Calculated properties

- In2S3 in R-3c, Y substituting for In, 1 in 12: BLYP (remark: doubtful: it includes the strain energy of another functional's geometry) substitution energy -4.3 eV